r2SCAN predicts that Ti$_{29}$N$_{30}$ [P3m1] has a crystal density of 5.37 g/cm3, an energy relative to the most stable decomposition products of 39 meV/atom, a cohesive energy E$_c$ of 6.62 eV/atom and a D(E$_F$) of 0.40 per eV per atom. r2SCAN+rVV10 gives Na$_2$Ca$_3$Co$_8$Ge$_8$ [I4/mmm] a crystal density of 5.94 g/cm3, an energy relative to the most stable decomposition products of 21 meV/atom, a cohesive energy E$_c$ of 4.18 eV/atom and a D(E$_F$) of 0.35 per eV per atom. r2SCAN+rVV10 predicts that Sc$_3$Sb$_2$Te [Immm] has a crystal density of 5.57 g/cm3, an energy relative to the most stable decomposition products of 14 meV/atom, a cohesive energy E$_c$ of 4.68 eV/atom and a D(E$_F$) of 0.37 per eV per atom. r2SCAN gives NaPt$_8$ [C2/m] a crystal density of 19.10 g/cm3, an energy relative to the most stable decomposition products of 44 meV/atom, a cohesive energy E$_c$ of 5.27 eV/atom and a D(E$_F$) of 1.31 per eV per atom. r2SCAN+rVV10 predicts that KCuS [Cmcm] has a crystal density of 2.82 g/cm3 and a cohesive energy E$_c$ of 3.56 eV/atom. r2SCAN predicts that Zn2Ge3O8 [Pmn21] has a crystal density of 6.10 g/cm3, an energy relative to the most stable decomposition products of 59 meV/atom and a cohesive energy E$_c$ of 4.59 eV/atom. Experiment gives Zn2Ge3O8 (ordered spinel, P4332) a density of 5.72 g/cm³ (X-ray density). r2SCAN+rVV10 predicts that BaLa2Se4 [I-42d] has a crystal density of 6.13 g/cm3, an energy relative to the most stable decomposition products of -11 meV/atom and a cohesive energy E$_c$ of 5.45 eV/atom. PBEsol predicts that C40 niobium digermanide has a crystal density of 8.31 g/cm3, an energy relative to the most stable decomposition products of -141 meV/atom and a D(E$_F$) of 0.50 per eV per atom. In experiments on NbGe2 (P6222), the density is 8.295 g/cm³ (CrSi2 type, X-ray density).